Computed values

compound	space group	system	method	remark	maximum atom-resolved spin moment [μ_B]
Yb2FeS4	I41/amd	-	DFT (PBEsol)	-	3.287
V3SnO8	P1, #1	-	r2SCAN+rVV10	-	0.977
Sr2Mn2SnO8	C2/m, #12	(110) surface, film thickness 5.2 Å	r2SCAN meta-GGA	doubtful: the result may have an error that comes from the set-up or the analysis	2.413
palmierite-type strontium orthovanadate	-	Al_V, 12.5% Al doping	TASK	doubtful: the cell's symmetry or starting geometry may have kept it from a lower structure	0.440
MnB2TiO6	R-3, #148	-	SCAN+rVV10	-	4.527
Mn2SCl2	C2/m	-	r2SCAN+rVV10	-	4.463
potassium manganese chloride	P4/mbm, #127	(100) surface, film thickness 10.3 Å	HSE06 hybrid DFT	not the ground state	4.603
PbMn2I6	C2/m, #12	ultrathin sheet, 1 ML	r2SCAN+D3(BJ)	-	4.651
Ti2W3C2N3	P3m1, #156	-	r2SCAN meta-GGA	doubtful	0.533
UCrO4	P2_1/c, #14	(001) surface, film thickness 8.0 Å	HSE06 hybrid DFT	-	2.424
LiFeSiO4	Pc, #7	-	r2SCAN+rVV10	-	3.887
CaH12O6Cl2	P321	N substituting for O (3-fold site), 1 in 12	r2SCAN+D3(BJ)-ATM	doubtful: the result may have an error that comes from the set-up or the analysis	0.317